DFT results

Calculations on an inhibitor layer of 1,2-ethanedithiol (bound by ethanedithiol → C2H5S2* + ½ H2) on bare Ru(0001) surface (lateral cell area 1.57 nm², 0.6 molecules per square nanometre) with r2SCAN+rVV10 yield a mean length of the S-Ru bonds to the surface of 2.32 Å, a mean Bader charge of a molecule's largest adsorbed fragment of -0.33 e and a change in the cell's dipole moment from the uninhibited surface (positive if its positive end points outward) of 0.85 e Å.